Simulation summary

Within r²SCAN+U, Sr$_2$NiO$_4$ [Fd$\bar{3}$m] is found to have a plasma frequency of 1.08 eV, a rms Fermi velocity of 1.11 ×10⁵ m/s, a resistivity times mean free path of 56.3 ×10⁻¹⁶ Ω m² and a spin polarisation of current of -100 %.
CdIn2GeN4 [I-42m] was studied in r2SCAN, where its distance to the next valence band equals 0.09 eV.
MgTi$_5$O$_{10}$ [P2$_1$/m] was studied in r²SCAN+U, where its volume equals 11.6 Å³ per atom.
Within r2SCAN, Mn$_4$SiAsP$_2$ [Pmm2] is found to have an elastic constant (C11) of 145 GPa, an elastic constant (C12) of 52.1 GPa, an elastic constant (C13) of 41.3 GPa, an elastic constant (C22) of 179 GPa, an elastic constant (C23) of 56.0 GPa and an elastic constant (C33) of 156 GPa.